Calculated properties

r2SCAN with the coupling to phonons predicts that hafnium monoboride (HfB) (Cmcm) has a linear specific heat coefficient at the r2SCAN level of 2.48 mJ/(mol K²).
r2SCAN with the coupling to phonons predicts that InNb2Ti2 (P4/nmm) has a linear specific heat coefficient at the r2SCAN level of 22.77 mJ/(mol K²).
r2SCAN with the coupling to phonons predicts that Sn2PbSr (R-3m) has a linear specific heat coefficient at the r2SCAN level of 7.49 mJ/(mol K²).
r2SCAN with the coupling to phonons gives PbNb7Zr2 (R-3m) a linear specific heat coefficient at the r2SCAN level of 56.21 mJ/(mol K²).
r2SCAN with the coupling to phonons predicts that Mo3C2 (C2/m) has a linear specific heat coefficient at the r2SCAN level of 15.92 mJ/(mol K²).
r2SCAN with the coupling to phonons predicts that ZnTi4ScB4N (Pmmm) has a linear specific heat coefficient at the r2SCAN level of 10.46 mJ/(mol K²).
r2SCAN with the coupling to phonons predicts that NbRuSn (F-43m) has a linear specific heat coefficient at the r2SCAN level of 27.38 mJ/(mol K²).
r2SCAN with the coupling to phonons gives Cu3GeSe4 (I-42m) a linear specific heat coefficient at the r2SCAN level of 13.48 mJ/(mol K²).
r2SCAN with the coupling to phonons gives ThNd3 (Pm-3m) a linear specific heat coefficient at the r2SCAN level of 28.12 mJ/(mol K²).
r2SCAN with the coupling to phonons gives Pt2ScSi (Cmcm) a linear specific heat coefficient at the r2SCAN level of 3.00 mJ/(mol K²).
r2SCAN with the coupling to phonons predicts that Sc8AsSe7 (Fm-3m) has a linear specific heat coefficient at the r2SCAN level of 30.83 mJ/(mol K²).
r2SCAN with the coupling to phonons predicts that SiB4As3 (P-43m) has a linear specific heat coefficient at the r2SCAN level of 5.38 mJ/(mol K²).
r2SCAN with the coupling to phonons gives Ti3C2Se (P-3m1) a linear specific heat coefficient at the r2SCAN level of 6.10 mJ/(mol K²).
r2SCAN with the coupling to phonons predicts that AuHo (Cmcm) has a linear specific heat coefficient at the r2SCAN level of 4.03 mJ/(mol K²).
r2SCAN with the coupling to phonons predicts that Al2TbGe2 (P-3m1) has a linear specific heat coefficient at the r2SCAN level of 4.42 mJ/(mol K²).
r2SCAN with the coupling to phonons predicts that Mg2LaLi (P4/nmm) has a linear specific heat coefficient at the r2SCAN level of 3.71 mJ/(mol K²).